Simulation summary

According to DFT (PBEsol), the (110) cubic SrB6 surface (Pm-3m) (14.7 Å slab) has an electron work function of 4.96 eV. In the lab, SrB6 (Pm-3m) shows a work function of 2.67 eV (thermionic emission).

At the WC level, the (010) orthorhombic InS surface (21.4 Å slab) shows an electron work function of 4.39 eV.

According to DFT (PBEsol), the (100) tetragonal InBi surface (P4/nmm) (4.9 Å slab) has an electron work function of 4.11 eV.

According to AM05, the (001) surface of Cu2NiSn (Cmcm) (8.7 Å film) has an electron work function of 4.44 eV.

At the PBE+D3 level, the (111) L12 Au3Cu surface (11.5 Å slab) (remark: doubtful: the k-mesh, or the interpolation on it, may be too coarse) shows an electron work function of 5.09 eV.

According to DFT (PBEsol), the (10-10) surface of LuSc2N3 (P-3m1) (5.6 Å film) has an electron work function of 3.86 eV.

At the DFT (PBE) level, a (100) slab of PdNi5 (t_film ≈ 8 Å, surface ∥ parent {110}_cubic) shows an electron work function of 4.06 eV.

At the DFT (PBE) level, the (001) surface of AuCuFe2Bi2 (P-4m2) (7.6 Å film) shows an electron work function of 3.83 eV.

At the DFT (PBEsol) level, a (001) slab of Sn (ca. 9 Å thick, outermost tin exchanged for silicon) (remark: doubtful) shows an electron work function of 4.11 eV.

According to BLYP, the (010) orthorhombic CoAuSi2 surface (Pmn21) (11.0 Å slab) has an electron work function of 4.49 eV.

At the DFT-LDA level, the (001) surface of B20 RuGe (P213) (4.8 Å film) shows an electron work function of 4.90 eV.

At the DFT-LDA level, the (010) monoclinic Li2CrO3 surface (Cc) (12.7 Å slab) shows an electron work function of 4.97 eV.

According to DFT-LDA, the (100) orthorhombic Ga5NP3As surface (Imm2) (5.6 Å slab) has an electron work function of 5.17 eV.

According to PBE+rVV10L, an isolated sheet of trigonal Pt3Se4Te2 (P3m1) (thickness of 2 layers) (remark: doubtful) has an electron work function of 4.80 eV.

According to r2SCAN meta-GGA, the (100) surface of Ni4As3Bi (Imm2) (7.3 Å film) has an electron work function of 4.84 eV.

At the rev-vdW-DF2 level, an isolated sheet of orthorhombic TiOCl (Pmmn) (thickness of 2 layers) (remark: doubtful) shows an electron work function of 5.36 eV.

At the DFT (PBEsol) level, the (010) orthorhombic HfWO4 surface (Cmmm) (6.9 Å slab) shows an electron work function of 3.80 eV.

According to DFT (PBEsol), the (010) orthorhombic W2Si3Ge surface (Amm2) (6.9 Å slab) has an electron work function of 4.41 eV.

According to DFT (PBEsol), the (100) tetragonal Zr2N surface (P42/mnm) (10.7 Å slab) has an electron work function of 3.36 eV.

At the optB88-vdW level, the (111) delta-TiH2 surface (7.7 Å slab) shows an electron work function of 4.39 eV.

According to DFT (PBEsol), the (001) C11b WSi2 surface (7.8 Å slab) has an electron work function of 4.57 eV. Measurements on WSi2 (I4/mmm) find a work function of 4.7 eV (approximate mid-value of reported values).

At the revPBE level, the (100) surface of Sc4InN5 (C2/m) (13.8 Å film) shows an electron work function of 2.81 eV.

According to r2SCAN meta-GGA, the (110) tetragonal Ru2Co3Si5 surface (P4/mmm) (6.1 Å slab) has an electron work function of 4.88 eV.

According to DFT (PBE), the (10-10) facet of nickeline (NiAs) (P63/mmc) (9.5 Å slab) has an electron work function of 4.84 eV.

According to DFT (PBEsol), the (100) monoclinic Ti2NbN3 surface (C2/m) (19.4 Å slab) has an electron work function of 3.16 eV.

According to DFT-LDA, the (0001) facet of tistarite (Ti2O3) (4.7 Å slab) has an electron work function of 3.61 eV. When Ti2O3 (R-3c) is measured, the work function is 3.9 eV (single crystal, (10-12) face, UHV cleaved).

According to r2SCAN+SOC, the (010) surface of ZrNb2 (Fmmm) (14.8 Å film) has an electron work function of 4.35 eV.

According to DFT (PBEsol), the (001) orthorhombic NiB surface (Cmcm) (5.9 Å slab) has an electron work function of 5.26 eV.

At the DFT (PBE) level, the (010) orthorhombic Ni2GeSi surface (Pmn21) (10.7 Å slab) shows an electron work function of 4.65 eV.

At the DFT (PBEsol) level, the (10-10) surface of delafossite CuRhO2 (R-3m) (5.3 Å film) shows an electron work function of 5.03 eV.

At the DFT (PBEsol) level, the (110) half-Heusler HfNiSi surface (6.1 Å slab) shows an electron work function of 4.16 eV.

According to DFT (PBE), the (001) orthorhombic Hf2TiC3 surface (Immm) (9.6 Å slab) has an electron work function of 3.21 eV.